DFT results

## Ag2Hf3Mg2 [Cmmm]
DFT-r2SCAN results
EFG Vzz (Mg): -0.42 ×10²¹ V/m²
EFG asymmetry parameter η at the Mg site: 0.77
absolute value of eQV_zz/h at the magnesium nucleus: 2.04 MHz
highest Mg NQR frequency: 0.559 MHz
EFG Vzz (Ag): 1.30 ×10²¹ V/m²
EFG asymmetry parameter η at the Ag site: 0.64

## C6CdFeFr2N6 [Fm-3m]
DFT-r2SCAN results
non-SOC r2SCAN band gap: 4.54 eV

## CsMo3Te3 [P63/m]
DFT-HSE06 results
computed SOC-corrected band gap: 0.00 eV

## Ga2Hf6Pd [P-62m]
DFT-r2SCAN results
nearest-neighbour Hf–Pd distance: 2.68 Å
nearest-neighbour Hf–Ga distance: 2.91 Å

## Fe6Ge4HfSi2 [P6/mmm]
DFT-r2SCAN results
11 component of the elastic stiffness tensor in Voigt notation: 287 GPa
12 component of the elastic stiffness tensor in Voigt notation: 85.2 GPa
13 component of the elastic stiffness tensor in Voigt notation: 72.2 GPa
33 component of the elastic stiffness tensor in Voigt notation: 354 GPa
44 component of the elastic stiffness tensor in Voigt notation: 80.3 GPa

## CaLaPtZn [Amm2]
DFT-r2SCAN results
abs. cross section per particle volume (small sphere in water, 400–700 nm): 28 μm²/μm³
abs. cross section per particle volume (small sphere in water, 700–1350 nm): 4.8 μm²/μm³

## Cl6CsPuV [P312]
r2SCAN+U results
absolute value of eQV_zz/h at the vanadium nucleus: 0.229 MHz
highest V NQR frequency: 0.047 MHz
EFG Vzz (Cl): -5.36 ×10²¹ V/m²
EFG asymmetry parameter η at the Cl site: 0.62
absolute value of eQV_zz/h at the chlorine nucleus: 10.6 MHz
highest Cl NQR frequency: 5.62 MHz

## MgCrV(PO4)2F2 [P-1]
DFT-HSE06 results
max abs(m) in Cr atomic spheres: 2.46 μB
max abs(m) in V atomic spheres: 1.55 μB